Compound  Space group  Method  Remark  Computed VBM–CBM gap [eV]
Br4I2Rb2Te  No. 87  HSE06 hybrid DFT  -  2.46
S7SeW3Zr  No. 156  HISS  -  0.00
Br6CaSr2  No. 166  SOGGA  -  4.24
ordered TiSe0.5S0.5  No. 74  HSE06 hybrid DFT  doubtful: it relaxed to a cell whose proportions differ from the given one's by over 8%  0.00